| Compound | Space group | Functional | Remark | Drude plasma energy (in the basal plane) [eV] |
|---|---|---|---|---|
| SrLaAl2Si2 | P-3m1 | GGA-PBEsol | doubtful | 3.441 |
| In3Te | #166 | GGA-PBEsol | doubtful | 6.241 |